Simulation summary

At the scalar-relativistic r2SCAN level, an isolated pair of neutral Ca and Br atoms (lowest electronic state found) shows a highest occupied orbital energy (0.25 Å apart) of -3.78 eV, a highest occupied orbital energy (0.3 Å apart) of -3.43 eV, a highest occupied orbital energy (0.35 Å apart) of -3.20 eV, a highest occupied orbital energy (0.4 Å apart) of -3.31 eV, a highest occupied orbital energy (0.45 Å apart) of -4.80 eV and a highest occupied orbital energy (0.5 Å apart) of -4.38 eV.
At the scalar-relativistic r2SCAN level, an isolated pair of neutral Ta and Au atoms (lowest electronic state found) shows a highest occupied orbital energy (1 Å apart) of -4.70 eV, a highest occupied orbital energy (1.1 Å apart) of -4.89 eV, a highest occupied orbital energy (1.2 Å apart) of -5.08 eV, a highest occupied orbital energy (1.3 Å apart) of -4.16 eV, a highest occupied orbital energy (1.4 Å apart) of -3.86 eV and a highest occupied orbital energy (1.5 Å apart) of -3.60 eV.
According to scalar-relativistic r2SCAN, the As + Br system (two neutral atoms in free space) (lowest electronic state found) has a highest occupied orbital energy (1.2 Å apart) of -3.50 eV, a highest occupied orbital energy (1.3 Å apart) of -3.66 eV, a highest occupied orbital energy (1.4 Å apart) of -3.85 eV, a highest occupied orbital energy (1.5 Å apart) of -4.06 eV, a highest occupied orbital energy (1.6 Å apart) of -4.29 eV and a highest occupied orbital energy (1.8 Å apart) of -4.76 eV.
At the scalar-relativistic r2SCAN level, the Sc + La system (two neutral atoms in free space) (lowest electronic state found) shows a highest occupied orbital energy (0.3 Å apart) of -5.23 eV, a highest occupied orbital energy (0.35 Å apart) of -3.65 eV, a highest occupied orbital energy (0.4 Å apart) of -4.52 eV, a highest occupied orbital energy (0.45 Å apart) of -3.71 eV, a highest occupied orbital energy (0.5 Å apart) of -2.29 eV and a highest occupied orbital energy (0.6 Å apart) of -3.28 eV.
At the scalar-relativistic r2SCAN level, an isolated pair of neutral Zr and Lu atoms (lowest electronic state found) shows a highest occupied orbital energy (0.35 Å apart) of -3.93 eV, a highest occupied orbital energy (0.4 Å apart) of -4.14 eV, a highest occupied orbital energy (0.45 Å apart) of -4.76 eV, a highest occupied orbital energy (0.5 Å apart) of -5.16 eV, a highest occupied orbital energy (0.6 Å apart) of -5.47 eV and a highest occupied orbital energy (0.7 Å apart) of -5.09 eV.
According to scalar-relativistic r2SCAN, an isolated pair of neutral Mn and Fe atoms (lowest electronic state found) has a highest occupied orbital energy (0.5 Å apart) of -4.19 eV, a highest occupied orbital energy (0.6 Å apart) of -4.44 eV, a highest occupied orbital energy (0.7 Å apart) of -4.23 eV, a highest occupied orbital energy (0.8 Å apart) of -3.26 eV, a highest occupied orbital energy (0.9 Å apart) of -3.42 eV and a highest occupied orbital energy (1 Å apart) of -3.42 eV.
At the scalar-relativistic r2SCAN level, the Te + Lu system (two neutral atoms in free space) (lowest electronic state found) shows a highest occupied orbital energy (0.9 Å apart) of -4.21 eV, a highest occupied orbital energy (1 Å apart) of -4.35 eV, a highest occupied orbital energy (1.1 Å apart) of -4.48 eV, a highest occupied orbital energy (1.2 Å apart) of -4.11 eV, a highest occupied orbital energy (1.3 Å apart) of -3.44 eV and a highest occupied orbital energy (1.4 Å apart) of -4.03 eV.
According to scalar-relativistic r2SCAN, the H + Ru system (two neutral atoms in free space) (lowest electronic state found) has a highest occupied orbital energy (1.2 Å apart) of -4.56 eV and a highest occupied orbital energy (1.3 Å apart) of -4.54 eV.
According to scalar-relativistic r2SCAN, the Os + Os system (two neutral atoms in free space) (lowest electronic state found) has a highest occupied orbital energy (1.6 Å apart) of -3.55 eV, a highest occupied orbital energy (1.8 Å apart) of -3.82 eV and a highest occupied orbital energy (2 Å apart) of -4.35 eV.
At the scalar-relativistic r2SCAN level, the Sn + I system (two neutral atoms in free space) (lowest electronic state found) shows a highest occupied orbital energy (1.4 Å apart) of -2.84 eV, a highest occupied orbital energy (1.5 Å apart) of -2.94 eV, a highest occupied orbital energy (1.6 Å apart) of -3.02 eV, a highest occupied orbital energy (1.8 Å apart) of -3.20 eV, a highest occupied orbital energy (2 Å apart) of -3.41 eV and a highest occupied orbital energy (2.2 Å apart) of -3.66 eV.
According to scalar-relativistic r2SCAN, an isolated pair of neutral Li and Zr atoms (lowest electronic state found) has a highest occupied orbital energy (0.35 Å apart) of -3.51 eV, a highest occupied orbital energy (0.4 Å apart) of -3.85 eV, a highest occupied orbital energy (0.45 Å apart) of -3.92 eV, a highest occupied orbital energy (0.5 Å apart) of -3.87 eV, a highest occupied orbital energy (0.6 Å apart) of -3.68 eV and a highest occupied orbital energy (0.7 Å apart) of -3.49 eV.
According to scalar-relativistic r2SCAN, the Ne + P system (two neutral atoms in free space) (lowest electronic state found) has a highest occupied orbital energy (2.4 Å apart) of -6.08 eV, a highest occupied orbital energy (2.6 Å apart) of -6.33 eV, a highest occupied orbital energy (2.8 Å apart) of -6.48 eV and a highest occupied orbital energy (3 Å apart) of -6.57 eV.
At the scalar-relativistic r2SCAN level, an isolated pair of neutral P and Zr atoms (lowest electronic state found) shows a highest occupied orbital energy (1.8 Å apart) of -4.30 eV and a highest occupied orbital energy (2 Å apart) of -4.46 eV.
At the scalar-relativistic r2SCAN level, the O + Ti system (two neutral atoms in free space) (lowest electronic state found) shows a highest occupied orbital energy (0.125 Å apart) of -4.58 eV, a highest occupied orbital energy (0.15 Å apart) of -4.77 eV, a highest occupied orbital energy (0.2 Å apart) of -4.98 eV, a highest occupied orbital energy (0.25 Å apart) of -5.11 eV, a highest occupied orbital energy (0.3 Å apart) of -4.01 eV and a highest occupied orbital energy (0.35 Å apart) of -2.36 eV.
According to scalar-relativistic r2SCAN, the Xe + Ba system (two neutral atoms in free space) (lowest electronic state found) has a highest occupied orbital energy (3.75 Å apart) of -2.98 eV, a highest occupied orbital energy (4 Å apart) of -3.05 eV and a highest occupied orbital energy (4.4 Å apart) of -3.14 eV.
According to scalar-relativistic r2SCAN, the Be + Te system (two neutral atoms in free space) (lowest electronic state found) has a highest occupied orbital energy (1.5 Å apart) of -6.64 eV, a highest occupied orbital energy (1.6 Å apart) of -6.36 eV, a highest occupied orbital energy (1.8 Å apart) of -5.95 eV and a highest occupied orbital energy (2 Å apart) of -5.65 eV.
According to scalar-relativistic r2SCAN, the Li + Se system (two neutral atoms in free space) (lowest electronic state found) has a highest occupied orbital energy (0.35 Å apart) of -2.46 eV, a highest occupied orbital energy (0.4 Å apart) of -2.60 eV, a highest occupied orbital energy (0.45 Å apart) of -2.92 eV, a highest occupied orbital energy (0.5 Å apart) of -3.39 eV, a highest occupied orbital energy (0.6 Å apart) of -4.08 eV and a highest occupied orbital energy (0.7 Å apart) of -4.25 eV.
At the scalar-relativistic r2SCAN level, the Li + Xe system (two neutral atoms in free space) (lowest electronic state found) shows a highest occupied orbital energy (1.4 Å apart) of -2.79 eV, a highest occupied orbital energy (1.5 Å apart) of -2.72 eV, a highest occupied orbital energy (1.6 Å apart) of -2.66 eV, a highest occupied orbital energy (1.8 Å apart) of -2.58 eV, a highest occupied orbital energy (2 Å apart) of -2.55 eV and a highest occupied orbital energy (2.2 Å apart) of -2.56 eV.
At the scalar-relativistic r2SCAN level, the Se + Pd system (two neutral atoms in free space) (lowest electronic state found) (remark: the basis may hold a barely bound electron too tightly) shows a highest occupied orbital energy (0.35 Å apart) of -0.31 eV.
According to scalar-relativistic r2SCAN, the Se + La system (two neutral atoms in free space) (lowest electronic state found) has a highest occupied orbital energy (2.2 Å apart) of -3.47 eV.
At the scalar-relativistic r2SCAN level, an isolated pair of neutral Ca and Cs atoms (lowest electronic state found) shows a highest occupied orbital energy (1.2 Å apart) of -3.27 eV, a highest occupied orbital energy (1.3 Å apart) of -2.96 eV, a highest occupied orbital energy (1.4 Å apart) of -2.65 eV, a highest occupied orbital energy (1.5 Å apart) of -2.36 eV, a highest occupied orbital energy (1.6 Å apart) of -2.05 eV and a highest occupied orbital energy (1.8 Å apart) of -2.15 eV.
At the scalar-relativistic r2SCAN level, an isolated pair of neutral Kr and Pb atoms (lowest electronic state found) shows a highest occupied orbital energy (0.35 Å apart) of -4.67 eV, a highest occupied orbital energy (0.4 Å apart) of -3.49 eV, a highest occupied orbital energy (0.45 Å apart) of -2.08 eV, a highest occupied orbital energy (0.5 Å apart) of -3.33 eV, a highest occupied orbital energy (0.6 Å apart) of -3.09 eV and a highest occupied orbital energy (0.7 Å apart) of -3.09 eV.
According to scalar-relativistic r2SCAN, the H + V system (two neutral atoms in free space) (lowest electronic state found) has a highest occupied orbital energy (1.2 Å apart) of -4.05 eV and a highest occupied orbital energy (1.3 Å apart) of -4.17 eV.
According to scalar-relativistic r2SCAN, the S + Pb system (two neutral atoms in free space) (lowest electronic state found) has a highest occupied orbital energy (0.3 Å apart) of -3.83 eV, a highest occupied orbital energy (0.35 Å apart) of -2.08 eV, a highest occupied orbital energy (0.4 Å apart) of -1.76 eV, a highest occupied orbital energy (0.45 Å apart) of -2.40 eV, a highest occupied orbital energy (0.5 Å apart) of -2.53 eV and a highest occupied orbital energy (0.6 Å apart) of -2.72 eV.